Simulation summary

According to r²SCAN+rVV10, initially clean ZrN(100) after adsorption of 2.4 S atoms per nm² (0.84 nm^2 surface supercell) (remark: from a provisional projection) has a ⟨ICOHP⟩ of S–Zr bonds, added S bound to 2 Zr of -4.13 eV and a mean S-Zr bond order (ICOBI) for added S bonded to 2 Zr of 0.87.